Calculations on monoclinic SiGe$_5$Sb$_8$ [Pm] with PBEsol yield a DOS within ~0.4 eV of E$_F$ of 0.314 states/eV per atom.
Calculations on orthorhombic CdB$_2$CSi [Ima2] (9 GPa) with PBEsol yield a lattice parameter a of 7.118 angstrom, a unit-cell parameter b of 6.240 angstrom, a lattice parameter c of 5.299 angstrom, a crystal density of 4.914 g cm⁻³, a mean distance to the closest neighbouring atom of 1.786 angstrom and a mean distance between the silicon site and the 3 closest atoms of 1.983 angstrom.